Computed values

1. a-In-Zn-O (cation ratio In:Zn = 1:1), O atom (bonded to 4 Zn; 2.88 Å from the defect) at an O vacancy holding two H (charge 0; as two H on metals; the missing O was bonded to 3 In; nearest metals In at 1.9 Å, In at 2.3 Å, In at 2.4 Å, Zn at 3.2 Å and Zn at 3.3 Å): r2SCAN (remark: not checked against measurements; a learned potential made the glass; includes a lasting rearrangement of the glass; with the core hole its sign may differ) initial-state O 1s binding-energy shift (relative to its element's mean in the defect-free film) 0.05 eV, initial-state O 1s binding-energy shift (relative to the same atom without the defect) -0.36 eV
2. amorphous In-Ga-Zn oxide (In:Ga:Zn = 2:1:3), O atom (bonded to 1 In and 2 Ga; 3.41 Å from the defect) at an O vacancy holding one H (charge -1; as H on metal; the missing O was bonded to 2 In and 1 Ga; nearest metals In at 1.9 Å, Ga at 1.9 Å, In at 2.4 Å, Zn at 2.6 Å and Zn at 3.3 Å): r2SCAN (remark: not checked against measurements; a learned potential made the glass; it may ionize in a larger cell; metals trap two of the electrons, and in HSE06 such forms are almost never as stable as charge +1; without the cell's charged background, about 0.2 eV higher per unit of positive charge; with the core hole its sign may differ) initial-state O 1s binding-energy shift (relative to its element's mean in the defect-free film) 0.06 eV, initial-state O 1s binding-energy shift (relative to the same atom without the defect) -0.01 eV
3. Ga2O3 in the amorphous state, O atom (of a hydroxyl; neighbours Ga at 1.91 Å (which has 3 O), Ga at 2.00 Å (5 O); H at 0.963 Å; 0.96 Å from the defect) at interstitial H (charge -1; as a hydroxyl; nearest metals Ga at 2.5 Å, Ga at 2.6 Å, Ga at 3.1 Å, Ga at 3.1 Å and Ga at 3.2 Å): r2SCAN (remark: not checked against measurements; a learned potential made the glass; metals trap two of the electrons; includes a lasting rearrangement of the glass; without the cell's charged background, about 0.2 eV higher per unit of positive charge; with the core hole its sign may differ) initial-state O 1s binding-energy shift (relative to its element's mean in the defect-free film) -0.10 eV, initial-state O 1s binding-energy shift (relative to the same atom without the defect) 0.99 eV
4. amorphous In-Ga-Zn-O (In:Ga:Zn = 3:2:1), O atom (bonded to 2 In and 1 Ga; 3.08 Å from the defect) at an O vacancy (charge +2; the missing O was bonded to 3 In and 1 Ga; nearest metals In at 2.3 Å, In at 2.4 Å, Ga at 2.4 Å, In at 2.5 Å and Ga at 3.7 Å): r2SCAN (remark: not checked against measurements; a learned potential made the glass; without the cell's charged background, about 0.2 eV higher per unit of positive charge; with the core hole its sign may differ) initial-state O 1s binding-energy shift (relative to its element's mean in the defect-free film) -0.62 eV, initial-state O 1s binding-energy shift (relative to the same atom without the defect) 0.00 eV
5. amorphous In-Ga-Zn-O (In:Ga:Zn = 10:1:1), O atom (neighbours In at 2.05 Å (which has 5 O), In at 2.07 Å (6 O), In at 2.12 Å (5 O)), defect-free, quenched sample 5: r2SCAN (remark: not checked against measurements; a learned potential made the glass) initial-state O 1s binding-energy shift (relative to its element's mean in the defect-free film) 0.09 eV
6. amorphous In-Ga-Zn oxide (In:Ga:Zn = 1:3:6), O atom (bonded to 1 Ga and 3 Zn; 3.90 Å from the defect) at an O vacancy (charge 0; the missing O was bonded to 1 Ga and 3 Zn; nearest metals Ga at 1.4 Å, Zn at 1.7 Å, Zn at 1.8 Å, Zn at 2.5 Å and Zn at 3.5 Å): r2SCAN (remark: not checked against measurements; a learned potential made the glass; with the core hole its sign may differ) initial-state O 1s binding-energy shift (relative to its element's mean in the defect-free film) 0.09 eV, initial-state O 1s binding-energy shift (relative to the same atom without the defect) -0.22 eV
7. amorphous In-Ga-Zn-O (In:Ga:Zn = 4:1:1), O atom (bonded to 2 In and 1 Ga; 2.93 Å from the defect) at interstitial H (charge +1; as a hydroxyl; nearest metals In at 2.6 Å, In at 2.7 Å, In at 2.7 Å, In at 3.0 Å and In at 3.1 Å): r2SCAN (remark: not checked against measurements; a learned potential made the glass; without the cell's charged background, about 0.2 eV higher per unit of positive charge; with the core hole its sign may differ) initial-state O 1s binding-energy shift (relative to its element's mean in the defect-free film) 0.16 eV, initial-state O 1s binding-energy shift (relative to the same atom without the defect) 0.13 eV
8. a-In-Ga-O (cation ratio In:Ga = 1:2), O atom (bonded to 1 In and 2 Ga; 2.85 Å from the defect) at an O vacancy (charge 0; the missing O was bonded to 2 In and 1 Ga; nearest metals In at 1.6 Å, Ga at 1.8 Å, In at 2.7 Å, Ga at 3.0 Å and Ga at 3.3 Å): r2SCAN (remark: not checked against measurements; a learned potential made the glass; with the core hole its sign may differ) initial-state O 1s binding-energy shift (relative to its element's mean in the defect-free film) 0.03 eV, initial-state O 1s binding-energy shift (relative to the same atom without the defect) -0.30 eV
9. a-In-Zn-O (cation ratio In:Zn = 1:5), O atom (bonded to 4 Zn; 3.94 Å from the defect) at an O vacancy (charge +2; the missing O was bonded to 4 Zn; nearest metals Zn at 1.7 Å, Zn at 2.4 Å, Zn at 2.7 Å, Zn at 2.9 Å and In at 3.1 Å): r2SCAN (remark: not checked against measurements; a learned potential made the glass; includes a lasting rearrangement of the glass; without the cell's charged background, about 0.2 eV higher per unit of positive charge; with the core hole its sign may differ) initial-state O 1s binding-energy shift (relative to its element's mean in the defect-free film) -0.04 eV, initial-state O 1s binding-energy shift (relative to the same atom without the defect) -0.12 eV
10. amorphous In-Ga-Zn oxide (In:Ga:Zn = 1:3:2), O atom (bonded to 1 In, 1 Ga and 2 Zn; 2.93 Å from the defect) at interstitial H (charge -1; as a hydroxyl; nearest metals Ga at 2.4 Å, Zn at 2.4 Å, In at 2.7 Å, Ga at 3.0 Å and Ga at 3.0 Å): r2SCAN (remark: not checked against measurements; a learned potential made the glass; metals trap two of the electrons, and in HSE06 such forms are almost never as stable as charge +1; without the cell's charged background, about 0.2 eV higher per unit of positive charge; with the core hole its sign may differ) initial-state O 1s binding-energy shift (relative to its element's mean in the defect-free film) 0.12 eV, initial-state O 1s binding-energy shift (relative to the same atom without the defect) -0.08 eV
11. amorphous In-Ga-Zn oxide (In:Ga:Zn = 1:1:2), O atom (bonded to 3 In and 1 Zn; 3.08 Å from the defect) at an O vacancy (charge 0; the missing O was bonded to 1 In and 2 Zn; nearest metals Zn at 1.6 Å, Zn at 1.6 Å, In at 2.1 Å, Zn at 2.8 Å and In at 3.0 Å): r2SCAN (remark: not checked against measurements; a learned potential made the glass; with the core hole its sign may differ) initial-state O 1s binding-energy shift (relative to its element's mean in the defect-free film) -0.27 eV, initial-state O 1s binding-energy shift (relative to the same atom without the defect) -0.03 eV
12. a-In-Ga-O (cation ratio In:Ga = 1:5), O atom (bonded to 1 In and 2 Ga; to 2 Ga without the defect; 2.67 Å from the defect) at interstitial H (charge -1; as H on metal; nearest metals In at 1.7 Å, Ga at 2.3 Å, Ga at 2.7 Å, Ga at 2.9 Å and Ga at 3.0 Å): r2SCAN (remark: not checked against measurements; a learned potential made the glass; usually not the lowest form at this charge; includes a lasting rearrangement of the glass; without the cell's charged background, about 0.2 eV higher per unit of positive charge; with the core hole its sign may differ) initial-state O 1s binding-energy shift (relative to its element's mean in the defect-free film) -0.97 eV, initial-state O 1s binding-energy shift (relative to the same atom without the defect) 0.52 eV